{"compound": "AlCo2Si", "space_group": "Fm-3m, cubic", "system": "↑↓↑↓ spin stacking of (001) planes", "method": "rVV10", "net moment [μB/atom]": 0.00}
{"compound": "Ni6MnMo", "space_group": "P-6m2, hexagonal", "method": "DFT (PBEsol)", "net moment [μB/atom]": 0.53}
{"compound": "Mn2PbF6", "space_group": "P-31m, trigonal", "system": "lattice parameters set to PbCo2F6 values", "method": "hybrid DFT (HSE06)", "net moment [μB/atom]": 1.11}
{"compound": "MnPdSeS3", "space_group": "Cm", "system": "on the lattice of MnNiSeS3", "method": "rev-vdW-DF2", "net moment [μB/atom]": 0.41}
{"compound": "FeCrSe2F2", "space_group": "Pm, monoclinic", "method": "r2SCAN-L", "net moment [μB/atom]": 0.99}
{"compound": "HfFeIr6", "space_group": "Fm-3m", "system": "on the lattice of HfTaIr6", "method": "DFT (PBEsol)", "net moment [μB/atom]": 0.35}
{"compound": "Co2Au3In2Bi", "space_group": "Pmm2", "system": "at 4 GPa", "method": "DFT (PBEsol)", "net moment [μB/atom]": 0.35}
{"compound": "PbNi2F6", "space_group": "P-31m", "method": "r2SCAN+SOC", "net moment [μB/atom]": 0.44}
{"compound": "U2O2Cl5", "space_group": "Cmmm, orthorhombic", "method": "LDA+U", "net moment [μB/atom]": 0.33}
{"compound": "Fe5Ge2", "space_group": "Ibam, orthorhombic", "method": "EV93", "net moment [μB/atom]": 1.42}
{"compound": "VZrHfSe6", "space_group": "P312, trigonal", "method": "hybrid DFT (HSE06)", "net moment [μB/atom]": 0.18}
{"compound": "LaTi7O12", "space_group": "Im-3", "system": "on the lattice of LaMn7O12", "method": "DFT (PBEsol)", "net moment [μB/atom]": 0.24}
{"compound": "Mn4TaTi", "space_group": "P-3m1, trigonal", "method": "DFT (r2SCAN)", "remark": "doubtful", "net moment [μB/atom]": 0.68}
{"compound": "CsOsBr6", "space_group": "R-3m", "method": "DFT (PBEsol)", "net moment [μB/atom]": 0.38}
{"compound": "CuCoCa2O4", "space_group": "Immm, orthorhombic", "system": "ordered, space group Immm, 100% unlike pairs", "method": "HSEsol", "net moment [μB/atom]": 0.38}
{"compound": "ordered MnAl1.5Ga1.5", "space_group": "C222, orthorhombic", "system": "(001) plane strained biaxially by -1.2%", "method": "DFT (PBEsol)", "net moment [μB/atom]": 0.45}